Calculations on gaseous WF5⁻ (triplet, anion of: tungsten pentafluoride) with r²SCAN-D4//ωB97X-D3(BJ) (remark: the singlet is spin-contaminated, so the true gap is probably about twice this) yield an electronic energy of the singlet state with respect to the triplet state of 0.16 eV.

Calculations on gaseous Sn(OEt)⁻ (triplet, anion of: ethoxotin) with B2GP-PLYP-D3(BJ)//ωB97X-D3(BJ) (remark: the singlet is spin-contaminated, so the true gap is probably about twice this) yield an electronic energy of the singlet state with respect to the triplet state of 0.22 eV.

Calculations on gaseous Fe(CO)4 (name: tetracarbonyliron) with ωB97M-V//ωB97X-D3(BJ) (remark: a ground state's spin is unsure) yield an electronic energy of the singlet state with respect to the triplet state of 0.45 eV.

With B2GP-PLYP-D3(BJ)//ωB97X-D3(BJ), we obtain for gaseous MoCl4(NEtMe)⁻ (triplet, anion of: tetrachloro(ethylmethylamido)molybdenum) (remark: the singlet is spin-contaminated, so the true gap is probably about twice this) an electronic energy of the singlet state with respect to the triplet state of 0.36 eV.

With r²SCAN-D4//ωB97X-D3(BJ), we obtain for gaseous IrOF4⁻ (triplet, anion of: tetrafluorooxoiridium) (remark: the singlet is spin-contaminated, so the true gap is probably about twice this) an electronic energy of the singlet state with respect to the triplet state of 0.28 eV.

With B2GP-PLYP-D3(BJ)//ωB97X-D3(BJ), we obtain for gaseous Ni(O2CH)⁺ (triplet, cation of: (formato)nickel) (remark: the singlet is spin-contaminated, so the true gap may differ much) an electronic energy of the singlet state with respect to the triplet state of 0.47 eV.

With r²SCAN-D4//ωB97X-D3(BJ), we obtain for gaseous NiHF (name: fluorohydridonickel) (remark: the singlet is spin-contaminated, so the true gap is probably about twice this) an electronic energy of the singlet state with respect to the triplet state of 0.58 eV.

Calculations on gaseous RuMe2 (name: dimethylruthenium) with ωB97M-V//ωB97X-D3(BJ) (remark: the singlet is spin-contaminated, so the true gap is probably about twice this) yield an electronic energy of the singlet state with respect to the triplet state of 0.31 eV.

With PBE0-D3(BJ)//ωB97X-D3(BJ), we obtain for gaseous SnBr⁻ (triplet, anion of: tin monobromide) (remark: the singlet is spin-contaminated, so the true gap is probably about twice this) an electronic energy of the singlet state with respect to the triplet state of 0.23 eV.

With PBE0-D3(BJ)//ωB97X-D3(BJ), we obtain for gaseous NiF(dmamp) (name: (1-dimethylamino-2-methyl-2-propoxo)fluoronickel) (remark: the singlet is spin-contaminated, so the true gap may differ much) an electronic energy of the singlet state with respect to the triplet state of 0.40 eV.

With PBE0-D3(BJ)//ωB97X-D3(BJ), we obtain for gaseous Ru(CO)(PH3) (name: carbonyl(phosphine)ruthenium) (remark: a ground state's spin is unsure) an electronic energy of the singlet state with respect to the triplet state of 0.05 eV.

With B2GP-PLYP-D3(BJ)//ωB97X-D3(BJ), we obtain for gaseous MoO(OMe)⁻ (triplet, anion of: methoxooxomolybdenum) (remark: the singlet is spin-contaminated, so the true gap is probably about twice this) an electronic energy of the singlet state with respect to the triplet state of 0.28 eV.

Calculations on gaseous Hf(EtCp)⁻ (triplet, anion of: (ethylcyclopentadienyl)hafnium) with ωB97M-V//ωB97X-D3(BJ) (remark: a ground state's spin is unsure) yield an electronic energy of the singlet state with respect to the triplet state of 0.12 eV.

With r²SCAN-D4//ωB97X-D3(BJ), we obtain for gaseous Nb(NtBu)⁺ (triplet, cation of: (tert-butylimido)niobium) (remark: the singlet is spin-contaminated, so the true gap is probably about twice this) an electronic energy of the singlet state with respect to the triplet state of 0.34 eV.

Calculations on gaseous MoHF2⁺ (triplet, cation of: difluorohydridomolybdenum) with ωB97M-V//ωB97X-D3(BJ) (remark: the singlet is spin-contaminated, so the true gap may differ much) yield an electronic energy of the singlet state with respect to the triplet state of 0.24 eV.

With PBE0-D3(BJ)//ωB97X-D3(BJ), we obtain for gaseous Ni(allyl)⁻ (triplet, anion of: (allyl)nickel) (remark: the singlet is spin-contaminated, so the true gap is probably about twice this) an electronic energy of the singlet state with respect to the triplet state of 0.17 eV.

With B2GP-PLYP-D3(BJ)//ωB97X-D3(BJ), we obtain for gaseous TaEtCl3⁻ (triplet, anion of: trichloro(ethyl)tantalum) (remark: the singlet is spin-contaminated, so the true gap may differ much; a ground state's spin is unsure) an electronic energy of the singlet state with respect to the triplet state of 0.10 eV.

With PBE0-D3(BJ)//ωB97X-D3(BJ), we obtain for gaseous RhBr (name: rhodium monobromide) (remark: the singlet is spin-contaminated, so the true gap is probably about twice this) an electronic energy of the singlet state with respect to the triplet state of 0.32 eV.

With B2GP-PLYP-D3(BJ)//ωB97X-D3(BJ), we obtain for gaseous RuMe(CO)⁺ (triplet, cation of: carbonyl(methyl)ruthenium) (remark: the singlet is spin-contaminated, so the true gap is probably about twice this) an electronic energy of the singlet state with respect to the triplet state of 0.36 eV.

With r²SCAN-D4//ωB97X-D3(BJ), we obtain for gaseous NiCl2(py) (name: dichloro(pyridine)nickel) (remark: the singlet is spin-contaminated, so the true gap is probably about twice this) an electronic energy of the singlet state with respect to the triplet state of 0.46 eV.

With B2GP-PLYP-D3(BJ)//ωB97X-D3(BJ), we obtain for gaseous Mo(NMe2)3⁺ (triplet, cation of: tris(dimethylamido)molybdenum) (remark: a ground state's spin is unsure) an electronic energy of the singlet state with respect to the triplet state of 0.05 eV.

With PBE0-D3(BJ)//ωB97X-D3(BJ), we obtain for gaseous Rh(PH3)⁻ (triplet, anion of: (phosphine)rhodium) (remark: the singlet is spin-contaminated, so the true gap is probably about twice this; a ground state's spin is unsure; more diffuse functions might bind the anion more) an electronic energy of the singlet state with respect to the triplet state of 0.06 eV.

Calculations on gaseous AuF2⁺ (triplet, cation of: gold difluoride) with B2GP-PLYP-D3(BJ)//ωB97X-D3(BJ) (remark: the singlet is spin-contaminated, so the true gap is probably about twice this) yield an electronic energy of the singlet state with respect to the triplet state of 0.12 eV.

With r²SCAN-D4//ωB97X-D3(BJ), we obtain for gaseous IrI(CO) (name: carbonyliodoiridium) (remark: a ground state's spin is unsure) an electronic energy of the singlet state with respect to the triplet state of 0.03 eV.